DFT results

Ca7O2Sb3 in I4/mmm, no. 139 by GGA-PBEsol => elastic stiffness coefficient c33 55.24 GPa, elastic stiffness coefficient c44 31.90 GPa, VRH Poisson's ratio 0.265, longitudinal wave velocity of the polycrystalline aggregate 4.763 km s⁻¹, polycrystalline shear wave velocity 2.692 km s⁻¹, Debye temperature ΘD from the average sound velocity 311.0 K
Ca2CoNPt in P4/mmm, no. 123 by HSE => elastic stiffness coefficient c33 353.2 GPa, elastic stiffness coefficient c44 32.08 GPa, VRH Poisson's ratio 0.281, longitudinal wave velocity of the polycrystalline aggregate 4.873 km s⁻¹, polycrystalline shear wave velocity 2.692 km s⁻¹, Debye temperature ΘD from the average sound velocity 344.8 K